Simulation summary

HSEsol run on V2Pt3 in I4/mmm, (110) surface, 3.8 Å film finished: calculated electronic band gap = 0.0 eV
SOGGA11 run on Au2 S3 Se3 Sr2 Y2 in Pm finished: calculated electronic band gap = 0.8 eV
DFT (PBEsol) run on Mo1 N3 Zr2(1 0 0) surface in C2/m, t_film = 11.4 Å finished: calculated electronic band gap = 0.0 eV
HSE06 hybrid DFT run on Hf3 Mo2 Pd1 in Cmmm finished: calculated electronic band gap = 0.0 eV
GAM run on Pb2 Ru1 in P4/mmm finished: calculated electronic band gap = 0.0 eV
HSE06 hybrid DFT run on Lu1 Pb2(1 0 1) surface in I4/mmm, t_film = 3.6 Å finished: calculated electronic band gap = 0.0 eV
HSE06 hybrid DFT run on Fe1 Pt5 Zn4(1 1 0) surface in P4/mmm, t_film = 6.0 Å finished: calculated electronic band gap = 0.0 eV
HSE06 hybrid DFT run on Y2Ni6B in Fm-3m, (111) surface, 17.8 Å film finished: calculated electronic band gap = 0.0 eV
HSE06 hybrid DFT run on Ba2 H3 I1(11-20) surface in P-3m1, t_film = 4.4 Å finished: calculated electronic band gap = 4.0 eV
HSE06 hybrid DFT run on Au2 Bi1 In1 Sn1(0 1 0) surface in C2/m, t_film = 4.4 Å finished: calculated electronic band gap = 0.0 eV
HISS+SOC run on Ba1 Nb2 O8 Sn1 in C2/m finished: calculated electronic band gap = 6.8 eV
HSE06 hybrid DFT run on In2 Rh1, slab cut parallel to the (10-10) plane, t ≈ 13 Å, outermost In atoms replaced with Ga finished: calculated electronic band gap = 0.0 eV